BEEF-vdW on rev-vdW-DF2 geometries run on uncoated RuAl(110) substrate, ordered monolayer of the phosphonic acid C11H25O4P (R-PO(OH)2 → RPO3H* + ½ H2, R = 11-hydroxyundecyl), Γ = 3.99 molecules nm⁻², 1/cell (remark: not checked against measurements; r2SCAN+rVV10's magnetism here may be an artefact) finished: energy change per molecule on reaction of the gas with the uncoated surface (negative if energy is released) = -2.18 eV, work function of the bare surface = 4.90 eV